First-principles data

amorphous InGaZnO4 surface carrying 6.9 × 10¹⁴ OH/cm², band of the antisymmetric Si-O stretch of O bonded to Ga and Si (mixed with the Ga-O stretch of O bonded to Ga and Si; one mode per cell) at the reacting site after the step O-H* + O-SiH2(NHtBu)* → (O)2SiH2* + tBuNH2 (earlier: SiH2(NHtBu)2 binds at O-H and loses NHtBu as tBuNH2), cell area 1.2 nm² / rev-vdW-DF2 (remark: not checked against measurements; one small patch, and a learned potential made the glass; the product may have lower forms) / IIR per cell (E ⊥ surface) 0.0 km/mol
hydroxylated m-HfO2(001) surface at a bridging OH coverage of 7.6 nm⁻², band of the antisymmetric Hf-O stretch of O bonded to three Hf (the 3rd highest in wavenumber of 3 such; one mode per cell) at the reacting site before the step O-H* + (O)2HfCl2* → (O)3HfCl* + HCl (earlier: HfCl4 binds at O-H and loses Cl as HCl, then the grafted group loses Cl as HCl to another O-H; one surface proton had also moved), cell area 1.1 nm² / PBEsol (remark: not checked against measurements; less sure, as it couples to atoms that were held) / IIR per cell (E ⊥ surface) 0.4 km/mol
α-cristobalite SiO2(101) slab bearing 4.9 single silanols (≡Si-OH) per square nanometer of surface, band of the antisymmetric W-F stretch of F bonded to W (mixed with the motion of the slab's own bonds; the higher in wavenumber of 2 such; 2 modes per cell) at the reacting site after the step O-SiMe3* + WF6 → O-WF5* + SiMe3F (earlier: SiMe3(NMe2) binds at O-H and loses NMe2 as HNMe2), cell area 1.6 nm² / PBEsol (remark: not checked against measurements; the product may have lower forms; less sure, as it couples to atoms that were held; rough, from few k-points) / in-plane IR intensity per cell (x + y) 220 km/mol
InP(110), clean surface, band of the rock of CH3 bonded to Si (mixed with the antisymmetric Si-C stretch of CH3 bonded to Si; the 3rd highest in wavenumber of 4 such; 2 modes per cell) at the reacting site after the step SiMe3(NMe2) → SiMe3* + NMe2*, cell area 1.5 nm² / PBEsol (remark: not checked against measurements; the product may have lower forms) / IIR per cell (E ⊥ surface) 1.0 km/mol
otherwise clean Si(001)-(2×1) surface, band of the bend of SiH bonded to two Ge and Si (the lower in wavenumber of 2 such; one mode per cell) at the reacting site after the step SiH2* → SiH* + H* (bridging neighbouring atoms of two dimers in one row (Ge and Ge)), cell area 2.4 nm² / PBEsol (remark: not checked against measurements; the product may have lower forms) / IIR per cell (E ⊥ surface) 0.0 km/mol
bare aluminum (111) substrate, band of the torsion of CH3 bonded to N (one mode per cell) at the reacting site after the step SiMe3(NMe2) → SiMe3* + NMe2*, cell area 1.1 nm² / rev-vdW-DF2 (remark: not checked against measurements; the product may have lower forms) / IIR per cell (E ⊥ surface) 0.7 km/mol
β-Si3N4(0001) functionalized with NH2 at 6.0/nm² and NH at 6.0/nm², band of the antisymmetric Si-N stretch of NH bonded to two Si (one mode per cell) at the reacting site after the step N-H* + Hf(NMe2)4 → N-Hf(NMe2)3* + HNMe2, cell area 1.5 nm² / PBEsol (remark: not checked against measurements; the product may have lower forms) / IIR per cell (E ⊥ surface) 4.7 km/mol
(0001)-oriented α-Al2O3 with a hydroxylated surface (15.3 bridging OH sites/nm²), band of the bend of OH bonded to two Al and Ru (the lower in wavenumber of 2 such; one mode per cell) at the reacting site after the step Ru(dmbd)(CO)3 → Ru(dmbd)(CO)2* + CO (dmbd = 2,3-dimethylbutadiene), cell area 1.4 nm² / PBEsol (remark: not checked against measurements; the product may have lower forms) / IIR per cell (E ⊥ surface) 0.7 km/mol